Simulation summary

Q: What does B3LYP-D4/C-PCM with 12 explicit outer waters give for aqueous [Bi(C6H4O2)(OH)(H2O)2] (roughly square pyramidal, singlet, ligand bound by 2 phenolic O; ligand, in any protonation state: catecholate)?
A: The average of the Bi–O(Ar) bond lengths is 2.245 Å, the d<sub>avg</sub>(Bi–OH) is 2.169 Å, the average Bi–OH₂ bond length is 2.615 Å, the number of H-bonds donated by the solute to the outer waters is 5 and the count of accepted hydrogen bonds from outer-sphere water is 6.